First-principles data

Q: What does SCAN+rVV10 give for 1T-VS2 [P-3m1] (at 3 GPa)?
A: The cell volume per atom is 16.2 Å³/atom.

Task: estimate the HSE06 hybrid DFT result for monoclinic AuGeInS2Se2 [C2, #5] (-1.6% uniaxial strain parallel to [100]).
Answer: cell volume per atom 24.6 Å³/atom

Q: What does DFT (PBEsol) give for tetragonal Fe4GeHf5 [P4/mmm, #123]?
A: The cell volume per atom is 15.6 Å³/atom.

Task: estimate the SCAN0 result for monoclinic CMnO3 [P2/c, #13] (parallel (FM) spin order).
Answer: computed band gap 5.93 eV